Calculated properties

(Zn, Hf)-codoped w-Al0.67Sc0.33N with Zn on 8.33% and Hf on 8.33% of cation sites, fully relaxed Al24Sc16Hf4Zn4N48 supercell, one special quasi-random structure
functional: DFT-LDA
longitudinal sound speed along c at open circuit: 7.01 km/s

(Zn, Si)-codoped w-GaN with Zn on 8.33% and Si on 8.33% of cation sites, fully relaxed Ga40Zn4Si4N48 supercell, one special quasi-random structure
functional: r2SCAN+rVV10
remark: not checked against measurements
longitudinal sound speed along c at open circuit: 8.21 km/s

wurtzite GaN alloyed with Er at 16.7% of the cation sites, fully relaxed Ga40Er8N48 supercell, one special quasi-random structure
functional: HSE06 hybrid DFT
remark: not checked against measurements
longitudinal sound speed along c at open circuit: 6.70 km/s

B-substituted wurtzite AlN (8.33% of all cation sites) with neighboring c-plane cation layers filled one by one, no external stress, supercell composition Al44B4N48
functional: r2SCAN+rVV10
longitudinal sound speed along c at open circuit: 11.36 km/s

wurtzite AlN alloyed with In at 16.7% of the cation sites, fully relaxed Al40In8N48 supercell, one special quasi-random structure
functional: r2SCAN+rVV10
longitudinal sound speed along c at open circuit: 9.60 km/s

wurtzite AlN alloyed with Sb at 16.7% of the cation sites, fully relaxed Al40Sb8N48 supercell, one special quasi-random structure
functional: r2SCAN+rVV10
longitudinal sound speed along c at open circuit: 8.95 km/s

(Mg, Hf)-codoped w-Al0.75Sc0.25N with Mg on 2.08% and Hf on 2.08% of cation sites, fully relaxed Al34Sc12HfMgN48 supercell, one special quasi-random structure
functional: r2SCAN meta-GGA
longitudinal sound speed along c at open circuit: 9.02 km/s

wurtzite Al0.75Sc0.25N with Zr on 12.5% of the cation sites and compensating vacancies on 4.17% of the cation sites, stress-free, one quasi-random Al28Sc12Zr6N48 cell
functional: DFT (PBEsol)
longitudinal sound speed along c at open circuit: 7.93 km/s

(Li, Si)-codoped w-GaN with Li on 2.08% and Si on 4.17% of cation sites, fully relaxed Ga45Si2LiN48 supercell, one special quasi-random structure
functional: r2SCAN meta-GGA
remark: not checked against measurements
longitudinal sound speed along c at open circuit: 8.18 km/s

wurtzite AlN with Sc on 41.7% of the cation sites, (0001) film at -2% biaxial strain, one quasi-random Al28Sc20N48 cell
functional: r2SCAN+rVV10
remark: not checked against measurements
longitudinal sound speed along c at open circuit: 8.75 km/s

(Zn, Hf)-codoped w-AlN with Zn on 8.33% and Hf on 8.33% of cation sites, (0001) film, 0% biaxial strain, one Al40Zn4Hf4N48 SQS
functional: DFT (PBEsol)
remark: not checked against measurements
longitudinal sound speed along c at open circuit: 8.72 km/s

wurtzite AlN alloyed with Y at 41.7% of the cation sites, fully relaxed Al28Y20N48 supercell, one special quasi-random structure
functional: DFT-LDA
longitudinal sound speed along c at open circuit: 7.34 km/s

wurtzite GaN alloyed with La at 8.33% of the cation sites, fully relaxed Ga44La4N48 supercell, one special quasi-random structure
functional: HSE06 hybrid DFT
remark: not checked against measurements
longitudinal sound speed along c at open circuit: 7.46 km/s

(Ca, Ti)-codoped w-AlN with Ca on 4.17% and Ti on 4.17% of cation sites, fully relaxed Al44Ca2Ti2N48 supercell, one special quasi-random structure
functional: DFT (PBEsol)
longitudinal sound speed along c at open circuit: 10.15 km/s

wurtzite GaN alloyed with B at 16.7% of the cation sites, (0001) film, 0% biaxial strain, one Ga40B8N48 SQS
functional: DFT (PBEsol)
remark: not checked against measurements
longitudinal sound speed along c at open circuit: 7.72 km/s

(Mg, Ti)-codoped w-AlN with Mg on 8.33% and Ti on 8.33% of cation sites, (0001) film, -2% biaxial strain, one Al40Mg4Ti4N48 SQS
functional: DFT-LDA
remark: not checked against measurements
longitudinal sound speed along c at open circuit: 10.50 km/s

In-substituted wurtzite ZnO (cation-site fraction 4.17%) with compensating cation vacancies (cation-site fraction 2.08%), fully relaxed Zn45In2O48 supercell, one special quasi-random structure
functional: DFT-LDA
remark: not checked against measurements; the gap is narrow, which makes responses unsure
longitudinal sound speed along c at open circuit: 5.98 km/s

wurtzite ZnO alloyed with Sr at 8.33% of the cation sites, fully relaxed Zn44Sr4O48 supercell, one special quasi-random structure
functional: DFT-LDA
remark: not checked against measurements
longitudinal sound speed along c at open circuit: 6.21 km/s

wurtzite Al0.75Sc0.25N with B on 4.17% of the cation sites, stress-free, one quasi-random Al34Sc12B2N48 cell
functional: r2SCAN meta-GGA
longitudinal sound speed along c at open circuit: 9.30 km/s

wurtzite GaN alloyed with La at 16.7% of the cation sites, (0001) film, -3% biaxial strain, one Ga40La8N48 SQS
functional: DFT (PBEsol)
remark: not checked against measurements
longitudinal sound speed along c at open circuit: 6.88 km/s

wurtzite AlN alloyed with B at 16.7% of the cation sites, (0001) film, -1% biaxial strain, one Al40B8N48 SQS
functional: r2SCAN+rVV10
remark: not checked against measurements
longitudinal sound speed along c at open circuit: 11.19 km/s

wurtzite GaN alloyed with Gd at 4.17% of the cation sites, fully relaxed Ga46Gd2N48 supercell, one special quasi-random structure
functional: DFT-LDA
remark: not checked against measurements
longitudinal sound speed along c at open circuit: 7.70 km/s

wurtzite AlN with Ca on 8.33% of the cation sites and Ti on 8.33% of the cation sites, (0001) film at -2% biaxial strain, one quasi-random Al40Ca4Ti4N48 cell
functional: r2SCAN+rVV10
remark: not checked against measurements
longitudinal sound speed along c at open circuit: 10.34 km/s

wurtzite Al0.67Sc0.33N with Y on 8.33% of the cation sites, (0001) film at +1% biaxial strain, one quasi-random Al28Sc16Y4N48 cell
functional: r2SCAN+rVV10
remark: not checked against measurements
longitudinal sound speed along c at open circuit: 8.20 km/s